compound & case & functional & remark & impurity segregation energy with respect to the substitutional position in bulk Ag (negative = attractive) [eV] \\
\hline
Ni at the fcc Ag Σ5 (210)[001] symmetric tilt GB & Ag-site substitution, d = 2.5 Å from the GB plane, GB area per solute 0.75 nm² & r2SCAN & this method missed its lab check & -0.20 \\